First-principles data

crystal	case	method	remark	result
a free-standing (101) film of 5 cation layers cut from tetragonal (P42/nmc) ZrO2	indexed on a 3.6 × 3.6 × 5.2 Å cell, with 4 × (O replaced by 2 F) on each face per 45 Å² cell	r2SCAN+rVV10	the same calculation in HSE06 missed its lab check; it may have no barrier to the lower form; only metastable; the k-mesh can miss a band edge	IE from the bulk valence band edge (two-face mean) 8.20 eV
a free-standing (101) film of 5 cation layers cut from tetragonal (P42/nmc) Hf0.5Zr0.5O2	indexed on a 3.6 × 3.6 × 5.2 Å cell, Hf and Zr in alternate planes, 2×1 cell, bare	r2SCAN+rVV10	the same calculation in HSE06 missed its lab check; the k-mesh can miss a band edge	IE from the bulk valence band edge (two-face mean) 7.64 eV
free-standing (110) film of 12 cation layers cut from zinc blende (F-43m) AlN	indexed with a = 4.4 Å, b = 4.4 Å, c = 4.4 Å, no adsorbates	one-shot HSE06 on r2SCAN+rVV10 orbitals and geometries	this method missed its lab check; the k-mesh can miss a band edge	IE from the bulk valence band edge (two-face mean) 7.01 eV
free-standing (011) slab of polar orthorhombic (Pca21) HfO2 with 8 cation layers	c as the polar axis, 3 surface oxygen exchanged one-for-one for NH on each side per 37 Å² cell	one-shot HSE06 on r2SCAN+rVV10 orbitals and geometries	this method missed its lab check; sensitive to the arrangement of H; the k-mesh can miss a band edge	ionisation energy I from bulk Ev at the surface with positive bound charge 5.67 eV; E_vac − E_VBM(bulk) at the negative polar surface 6.98 eV
free-standing fluorite-type CeO2 (Fm-3m) nanosheet with (100) faces and 6 cation layers	H2O coverage of 4 per 29 Å² on each side	one-shot HSE06 on r2SCAN+rVV10 orbitals and geometries	not checked against measurements; some molecules are loosely bound and turn easily; sensitive to the arrangement of H; the k-mesh can miss a band edge	ionisation energy (mean of both faces) 7.89 eV
a free-standing (001) film of 6 cation layers cut from θ (C2/m) Al2O3	indexed on a 11.8 × 2.9 × 5.6 Å cell, at -2% biaxial strain, bare	HSE06 on r2SCAN+rVV10 geometries	not checked against measurements; the k-mesh can miss a band edge	ionisation energy (mean of both faces) 7.96 eV; mean electron affinity of the two faces 2.59 eV; calculated band gap Eg (counting any surface states) 5.4 eV
unsupported 6-cation-layer ZrO2 (-111) slab cleaved from the monoclinic P21/c phase	bare, doped with 1 Al for Zr and 1 interstitial H per 44 Å² cell, dopants in the second cation layer	one-shot HSE06 on r2SCAN+rVV10 orbitals and geometries	not checked against measurements; the k-mesh can miss a band edge	IP (surface near the dopants) 7.63 eV; IE (face away from the dopants) 7.47 eV; electron affinity (EA) at the face closest to the dopants 2.64 eV; electron affinity χ on the far side of the film 2.48 eV; calculated band gap Eg (counting any surface states) 5.0 eV
4-cation-layer unsupported (101) slab of anatase TiO2 (space group I41/amd)	(2×1) surface cell of 39 Å², 2 HCl adsorbed per side	r2SCAN+rVV10	the same calculation in HSE06 missed its lab check; sensitive to the arrangement of H; the k-mesh can miss a band edge	IE from the bulk valence band edge (two-face mean) 8.45 eV